Computed values

When hexagonal Cr2N is calculated with DFT (LDA), the electronic density of states near the Fermi level (within about 0.2 eV) is 1.033 states/eV per atom. When a (001) slab of rock-salt PuSb (slab thickness = 12.3 Å) is calculated with DFT-PBEsol, the surface energy σ is 0.77 J/m^2. When MnBiS2Br [C2/m] is calculated with DFT-PBEsol (remark: not the ground state), the largest single-site spin moment (m_max) is 4.341 μ_B. When a neutral Va_Pt center in RuPtO4 [I41md] (24 atoms/cell) is calculated with DFT-r2SCAN, the electronic density of states near the Fermi level (within about 0.4 eV) is 0.523 states/eV per atom. We ran AM05 on Mg3Se2S [Pm] and found that its average electron effective mass is 0.22 mₑ. We ran DFT-PBEsol on the (10-11) surface of Rh4Co [R-3m] (9.2 Å film) and found that its surface energy σ is 2.77 J/m^2. We ran DFT-r2SCAN on the (100) surface of SrAuZnSi2 [I-4m2] (6.4 Å film) and found that its surface energy σ is 1.00 J/m^2. We ran DFT-HSE06 on CaO3 [Aea2] and found that its formation energy per atom is -1.45 eV/atom. We ran BEEF-vdW on ordered Ba0.5Ca0.5P [P-6m2] and found that its mean atomic volume is 29.4 Å³/atom. We ran DFT-HSE06 on a neutral Cu vacancy (next to 12 Cu) in RuCu5 [C2/m] (30-atom cell) and found that its electronic density of states near the Fermi level (within about 0.4 eV) is 0.311 states/eV per atom. When CsLi2BaBr5 [P4/mmm] is calculated with DFT-HSE06, the calculated largest gap near EF is 5.407 eV and the calculated gap between the highest occupied and lowest unoccupied levels is 5.407 eV. We ran DFT-r2SCAN on TaFe [Pm-3m] and found that its electronic density of states near the Fermi level (within about 0.4 eV) is 0.688 states/eV per atom, its spin polarization near the Fermi level is 51.51 % and its largest single-site spin moment (m_max) is 1.578 μ_B.